{"formula": "KCuNpS3", "sg": "Cmcm", "xc": "r²SCAN", "shear modulus [GPa]": 20.5, "Young's modulus [GPa]": 52}
{"formula": "VMn2As", "sg": "Fm-3m", "xc": "PBE", "shear modulus [GPa]": 94, "Young's modulus [GPa]": 248}
{"formula": "MgAu7Sb", "sg": "Amm2", "xc": "r2SCAN+rVV10", "shear modulus [GPa]": 23, "Young's modulus [GPa]": 66}
{"formula": "AlMoO4", "sg": "P-1", "xc": "r²SCAN", "shear modulus [GPa]": 134, "Young's modulus [GPa]": 337}
{"formula": "Na3H2(BH4)", "sg": "Cc", "xc": "r²SCAN", "shear modulus [GPa]": 7.6, "Young's modulus [GPa]": 19.7}
{"formula": "ScPdGa4", "sg": "Cmcm", "xc": "r²SCAN", "shear modulus [GPa]": 37.8, "Young's modulus [GPa]": 101}
{"formula": "cubic SrTiO3", "case": "NM calculation", "xc": "PBE", "shear modulus [GPa]": 109, "Young's modulus [GPa]": 269, "measured": "SrTiO3 (Pm-3m): shear modulus 115 GPa, Young's modulus 267 GPa"}
{"formula": "K2PtF6", "sg": "P-3m1", "xc": "r²SCAN", "shear modulus [GPa]": 16, "Young's modulus [GPa]": 42}
{"formula": "NbW3B4", "sg": "P4/mmm", "xc": "r²SCAN", "shear modulus [GPa]": 182, "Young's modulus [GPa]": 453}
{"formula": "B4AsP3", "sg": "P3m1", "xc": "r²SCAN", "shear modulus [GPa]": 164, "Young's modulus [GPa]": 367}
{"formula": "mullite-type Bi2Fe4O9", "xc": "r2SCAN+U", "shear modulus [GPa]": 45.2, "Young's modulus [GPa]": 116}
{"formula": "MoFe2Co2Be18", "sg": "Fd-3m", "xc": "r²SCAN", "shear modulus [GPa]": 131, "Young's modulus [GPa]": 304}